Simulation summary

YPt2Si2 in I4/mmm was studied in hybrid DFT (HSE06) (remark: not checked against measurements; the lattice has imaginary phonons at 295 K in one or more functionals), where its ballistic conductance per area (across the (001) plane) equals 0.744 ×10¹⁵ S/m², its ballistic conductance per area (across the (100) plane) equals 0.609 ×10¹⁵ S/m², its ballistic conductance per area (across the (110) plane) equals 0.587 ×10¹⁵ S/m², its ballistic conductance per area (across the (101) plane) equals 0.645 ×10¹⁵ S/m², its ballistic conductance per area (across the (111) plane) equals 0.611 ×10¹⁵ S/m² and its ballistic conductance per area (mean over all planes) equals 0.665 ×10¹⁵ S/m².